DFT results

Within SevenNet-0 (machine-learned potential), Al4PBi2Sb [P3m1] is found to have a formation energy of -0.09 eV/atom.

Within DFT-PBEsol, ordered Hf0.5Zr0.5O2 [I4_1/a, no. 88] is found to have a cell volume per atom of 10.9 Å³ per atom.

Within PET-OMat-S+D3(BJ) (machine-learned potential), ordered In0.5Ga0.5Sb [P3m1, no. 156] (+2% biaxial strain in the (0001) plane, other dimensions held) is found to have an elastic strain energy of 7.917 meV/atom and an average in-plane stress (tensile positive) of 1.916 GPa.

Zr5CN4 [C2/m] (+3% biaxial strain in the (001) plane, other dimensions held) was studied in MACE-MPA-0 (machine-learned potential), where its elastic strain energy equals 37.93 meV/atom and its average in-plane stress (tensile positive) equals 15.01 GPa.